Calculated properties

DFT-r2SCAN gives tetragonal MnPt₁₂Sb₃ (space group P4/mmm) a calculated band gap with spin-orbit coupling of 0.00 eV.